DFT results

* hexagonal Bi1 C2 Y4 Zn1 (P-6m2, no. 187): r²SCAN-L density of states within about 0.4 eV of the Fermi level 0.592 states/eV per atom
* tetragonal Al4 Ca2 Ge1 Pd3 (P-4m2, no. 115), silicon at the aluminum position (site 3 of 3), 25% Si: DFT (r2SCAN) density of states within about 0.4 eV of the Fermi level 0.419 states/eV per atom
* hexagonal As4 Ca1 Pd6 (P-6m2, no. 187), neutral vacant palladium site (11-fold site), 33-atom cell: hybrid DFT (HSE06) density of states within about 0.4 eV of the Fermi level 0.390 states/eV per atom
* tetragonal V3 W1 (P4/mmm, no. 123), neutral vacant tungsten site, 32-atom cell: hybrid DFT (HSE06) density of states within about 0.4 eV of the Fermi level 0.993 states/eV per atom
* Mg2Pt3Al (Cmmm), Cu substituting for Mg (site 3 of 3), 1 in 12: DFT (PBEsol) density of states within about 0.4 eV of the Fermi level 0.216 states/eV per atom
* orthorhombic Ca7 Ge1 N2 Sn2 (Cmmm, no. 65), neutral vacant calcium site (site 2 of 4), 24-atom cell: hybrid DFT (HSE06) density of states within about 0.4 eV of the Fermi level 0.259 states/eV per atom
* orthorhombic Al5 Sc6 Zn1 (Cmmm, no. 65), neutral vacant aluminum site (site 3 of 3), 36-atom cell: DFT (PBEsol) density of states within about 0.4 eV of the Fermi level 0.615 states/eV per atom
* TiFeSi (Pnma): DFT-LDA density of states within about 0.4 eV of the Fermi level 0.589 states/eV per atom